Calculated properties

Al3 Cu1 Ru2 (No. 65), (010) face, t_film = 6.2 Å; PBEsol; work function φ: 4.81 eV
Mg1 Pd1 Sr1 Zn1 (No. 160), Ca incorporated on the Sr sublattice, 1/13 substitution; r2SCAN; a: 4.569 angstrom; length of lattice vector c: 16.15 angstrom; mean dopant–neighbour distance over the 14 closest atoms: 3.503 angstrom; ΔV_atom/V_atom: -0.635 %
Pt3 Se4 (No. 166), P incorporated on the Se sublattice (site 2 of 2), 1/16 substitution; r2SCAN (remark: doubtful: it includes the strain energy of another functional's geometry); substitutional energy: -0.17 eV
Cr1 Ni6 Sn1 (No. 123), Mn incorporated on the Cr sublattice, 1/4 substitution; r²SCAN+rVV10 (remark: doubtful: the cells may be in different spin or electronic states, so their differences needn't come from the stated change); density of states within about 0.4 eV of the Fermi energy: 0.883 states/eV per atom; spin polarization around the Fermi energy: 7.52 %; net μ_spin per cell: 18.58 Bohr magnetons
Ti5Ge2Si (Fmmm), neutral Ti-on-Ge antisite, 32-atom cell, from the pure elements; MACE-MPA-0 (machine-learned potential); defect formation enthalpy ΔHf: 2.51 eV
Cd4 Hg1 Se1 Te4 (No. 44), (100) face, t_film = 9.1 Å; HSE06; computed lowest direct bandgap: 1.959 eV
CoPdSi (P4/nmm), (100) surface, 10.5 Å film; r²SCAN+rVV10; work function φ: 4.71 eV
Bi1 La4 Te7 (No. 115), neutral vacant Te site (site 1 of 5), 24 atoms per supercell, pure elements as reference; r2SCAN (remark: doubtful); defect formation enthalpy ΔHf: 2.11 eV